When monoclinic SnPt$_3$S$_8$ in P2/m is calculated with rVV10, the formation energy is -0.5 eV/atom.

When an ultrathin sheet of rhombohedral GeBi$_2$Se$_4$ in R3m (number of layers: 1) is calculated with r²SCAN+rVV10, the formation energy is -0.3 eV/atom.

We ran DFT-LDA on CoPtCu4 in P-3m1 (remark: doubtful: it includes the strain energy of another functional's geometry) and found that its formation energy is 0.1 eV/atom.

When monoclinic In$_6$NSbP$_2$As$_2$ in Cm is calculated with PET-MAD-S 1.6 (machine-learned potential), the formation energy is -0.2 eV/atom.

When monoclinic Ce$_6$Ge$_3$Br$_4$Cl$_2$ in C2/m is calculated with rev-vdW-DF2, the formation energy is -1.5 eV/atom.

When rhombohedral MgSn$_4$Te$_5$ in R$\bar{3}$m is calculated with PET-MAD-S 1.6 (machine-learned potential), the formation energy is -0.4 eV/atom.

When tetragonal La$_3$Ta$_2$N$_6$ in I4/mmm is calculated with r²SCAN+SOC (remark: doubtful: it includes the strain energy of another functional's geometry), the formation energy is -1.6 eV/atom.

We ran MACE-MPA-0 (machine-learned potential) on Co2Cu2Ag3Al in P4mm and found that its formation energy is 0.1 eV/atom.

When rhombohedral PdPbF$_6$ in R$\bar{3}$m is calculated with GGA-PBEsol, the formation energy is -1.7 eV/atom.

When tetragonal Zn$_3$SSe$_2$ in I$\bar{4}$m2 is calculated with PET-MAD-S 1.6 (machine-learned potential), the formation energy is -0.9 eV/atom.

We ran vdW-DF2 on triclinic InGa$_2$Al$_3$Sb$_2$P$_4$ in P1 (remark: doubtful: it includes the strain energy of another functional's geometry) and found that its formation energy is -0.4 eV/atom.

We ran MACE-MPA-0 (machine-learned potential) on tetragonal Ti$_5$PtZn$_2$ in I4/mmm and found that its formation energy is -0.3 eV/atom.

When YAl2In3Te6 in C2/m is calculated with HSE (remark: doubtful: it includes the strain energy of another functional's geometry), the formation energy is -0.6 eV/atom.

When orthorhombic K$_2$Ag$_2$GeSe$_4$ in Fddd is calculated with DFT-LDA (remark: doubtful: it includes the strain energy of another functional's geometry), the formation energy is -0.6 eV/atom.

We ran HSE on monoclinic ordered MgSb$_{1.5}$As$_{0.5}$ in Cm (remark: doubtful: it includes the strain energy of another functional's geometry) and found that its formation energy is -0.2 eV/atom.

When monoclinic chromium tetraphosphide (CrP$_4$) in C2/c is calculated with HSE, the formation energy is -0.2 eV/atom.

We ran r²SCAN on Hf2CrN3 in Immm and found that its formation energy is -1.5 eV/atom.

We ran MACE-MPA-0 (machine-learned potential) on orthorhombic magnesium orthosilicate (Mg$_2$SiO$_4$) in Fddd and found that its formation energy is -2.9 eV/atom. Experiment gives Mg2SiO4 (forsterite, Pnma) a formation enthalpy of -2174.4 kJ/mol, or -3.2194 eV/atom (298 K, assessed for consistency with phase equilibria).

When rhombohedral La$_2$PbSnO$_6$ in R3 is calculated with GGA-PBEsol, the formation energy is -2.5 eV/atom.

When Ca4AlSn3 in I4/mcm is calculated with r²SCAN, the formation energy is -0.7 eV/atom.

When orthorhombic Au$_3$Ga$_2$Al in Pmmn is calculated with MACE-MPA-0 (machine-learned potential), the formation energy is -0.3 eV/atom.

When an ultrathin sheet of orthorhombic InGaSe$_3$ in Cmc2$_1$ (number of layers: 1) is calculated with r²SCAN+rVV10, the formation energy is -0.6 eV/atom.

We ran DFT-LDA on monoclinic LaY$_2$In$_3$Se$_6$ in C2/m (remark: doubtful: it includes the strain energy of another functional's geometry) and found that its formation energy is -1.3 eV/atom.

We ran HSE on tetragonal VHfTaC$_3$ in I4mm (remark: doubtful: it includes the strain energy of another functional's geometry) and found that its formation energy is -0.7 eV/atom.